* RbK3Au2As2 (Pm): HSE computed Eg 1.55 eV
* C21H21OP (R3): HSE computed Eg 5.02 eV
* Eu2ZnO2BrCl (I4mm): HSE computed Eg 2.26 eV
* Y2MnF8 (C2/m): HSE computed Eg 7.14 eV